Computed values

## Zr2CoPtCu2Sn2 (space group P-4m2)
LDA results
average DOS within approximately ±0.2 eV of the Fermi level: 0.295 states/eV per atom

## In2Ga2PAs3 (space group Cc), P1 site ordering, fraction of unlike pairs = 58%
HSE06 results
enthalpy of formation: -0.39 eV atom⁻¹

## NiZnC4N4 (space group P4_2/mcm), at p = 9 GPa
ωB97X results
calculated minimum direct energy gap: 9.881 eV

## Co2Ag3Cu3 (space group Amm2), +4.5% shear deformation between [010] and [001]
PBEsol+DMFT results
largest screened d-shell local moment in the paramagnetic phase: 1.311 Bohr magnetons
instantaneous d-shell moment (maximum over sites): 1.714 Bohr magnetons
quasiparticle mass renormalization: 3.651